Calculated properties

luzonite Ga0.75Al0.25As, gallium-site antimony (Sb_Ga), an ordered alloy by DD-RSH-CAM => distance from the Sb atom to its nearest neighbour, As (charge +2) 2.59 Å, displacement of the Sb atom from the lattice site (charge +2) 0.00 Å, distance from the Sb atom to its nearest neighbour, As (charge +1) 2.66 Å, displacement of the Sb atom from the lattice site (charge +1) 0.01 Å, distance from the Sb atom to its nearest neighbour, As (charge 0) 2.72 Å, displacement of the Sb atom from the lattice site (charge 0) 0.02 Å